crystal	space group	case	functional	remark	result
ordered BeSn<sub>0.5</sub>Ge<sub>0.5</sub>P<sub>2</sub>	I-4	-	r²SCAN	-	D<sub>calc</sub> 3.70 g/cm³; formation energy with respect to competing phases 14 meV/atom; cohesive energy 3.84 eV atom⁻¹
Hf<sub>3</sub>Te	I-4	-	r²SCAN	-	modulus of rigidity (G) 44 GPa; Young's modulus 118 GPa
MoYN<sub>2</sub>	P-1	-	r²SCAN	-	net spin moment 0.00 Bohr magnetons per atom
Cu<sub>2</sub>AgSbTe<sub>4</sub>	I-42m	-	r2SCAN+rVV10	-	volume 29.0 Å³/atom
CuPd<sub>2</sub>Cr(111) surface	P4/mmm	-	r²SCAN	-	surface energy γ 1.53 J m⁻²
FeSi-type RuSi	P213	-	r²SCAN	-	a-axis lattice thermal conductivity at 300 K (r2SCAN, phonon BTE) 16.02 W/m·K; r2SCAN lattice thermal conductivity κ<sub>L</sub> in the b direction at 300 K from the phonon Boltzmann equation 16.02 W/m·K; c-axis phonon thermal conductivity κ<sub>ph</sub> at T = 300 K (Boltzmann transport equation, r²SCAN meta-GGA) 16.02 W/m·K; phonon mean free path at 50% cumulative lattice thermal conductivity at 300 K (BTE, r2SCAN) 72.5 nm; Tr(κ<sub>L</sub>)/3 of the isotopically pure material at 300 K (BTE, r2SCAN functional) 16.69 W/m·K; four-phonon (4ph) share of scattering among the phonons responsible for heat transport at 300 K from the Peierls–Boltzmann equation in r2SCAN 3.6 %
BeZnO<sub>2</sub>	I-42d	temperature: 300, bands: hse06, carriers: electrons, doping: 19	AMSET (r2SCAN's bands fitted to HSE06's, without spin-orbit coupling)	-	n-type Seebeck coefficient S (10¹⁹ cm⁻³, 300 K, AMSET) -157 μV K⁻¹; n-type PF_max at 300 K calculated with AMSET 3.9 μW/(cm K²); maximum n-type power factor along the best axis at 300 K (AMSET) 4.0 μW/(cm K²); n-type power factor anisotropy at 300 K (AMSET, best-axis peak over worst-axis value at the same doping) 1.1; peak dimensionless figure of merit for electron carriers at 300 K with an assumed phonon thermal conductivity κ<sub>ph</sub> 0.11
GaFeMn(100) surface	Pnma	-	r²SCAN	-	surface energy γ 1.67 J m⁻²
YMnSi	P4/nmm	-	r²SCAN	-	maximum local magnetic moment 3.59 Bohr magnetons; μ<sub>0M</sub> 0.00 T; abs((N_↑ − N_↓)/(N_↑ + N_↓)) at E<sub>F</sub> 0.00 %; E(lowest non-FM order) − E(FM) -164 meV per magnetic atom
BiNbTi<sub>2</sub>	P4<sub>2</sub>/mmc	-	r²SCAN	-	ω<sub>p</sub>,mid/ω<sub>p</sub>,max (principal values) 1; flat-surface absorptance averaged over the solar spectrum 42 %; visible light transmission (VLT) at 10 nm film thickness 21 %; Q<sub>LSP</sub> (−ε′/ε″) at 633 nm 0.04; 633 nm reflectivity 58 %; polarization contrast in reflectance at 633 nm 5 points
OsNbB	Pbam	-	r²SCAN	-	incompressibility 315 GPa
SnPd<sub>2</sub>Ca<sub>2</sub>(11-3) surface	C2/c	-	r²SCAN	-	E<sub>vac</sub> − E<sub>F</sub> 3.45 eV
PdCa<sub>2</sub>H<sub>4</sub>	Pnma	-	HSEsol	-	net spin moment 0.00 Bohr magnetons per atom
InSc<sub>2</sub>O	P6<sub>3</sub>/mmc	temperature: 300, grain: 20	Boltzmann equation in r2SCAN	without scattering by electrons; metallic, and in good metals electrons carry most of the heat; the lattice part leaves out scattering by electrons, so may be too high	orientation-averaged phonon thermal conductivity at 300 K from r²SCAN Boltzmann transport calculations 9.96 W/m·K; κ<sub>lat</sub> along the lowest-conductivity axis (T = 300 K, BTE, r²SCAN) 7.25 W/m·K; anisotropy factor κ<sub>lat</sub>(max)/κ<sub>lat</sub>(min) at T = 300 K from the BTE with the r2SCAN meta-GGA 1.56; average lattice thermal conductivity at 300 K for a grain size of 20 nm (r2SCAN) 4.23 W/m·K
thallium bismuth selenide	R-3m	-	AMSET without the carriers' screening of phonons (r2SCAN's bands fitted to HSE06's, with spin-orbit coupling)	-	relative contribution of polar optical phonons to electron scattering in the pure crystal at 600 K 97 %; n-type power factor anisotropy at 600 K (AMSET, best-axis peak over worst-axis value at the same doping) 1.0; maximum n-type power factor along the best axis at 600 K (AMSET) 13.7 μW/(cm K²); electron conductivity σ<sub>n</sub> at 600 K (10¹⁹ electrons/cm³, AMSET) 138 S/cm; μ<sub>e</sub> (n = 10¹⁹ cm⁻³, 600 K, AMSET) 85 cm²/Vs
Nb<sub>2</sub>Te	P4/nmm	-	isotropic Eliashberg theory in PBEsol, with spin-orbit coupling	-	isotropic Eliashberg T<sub>c</sub> with SOC 9.9 K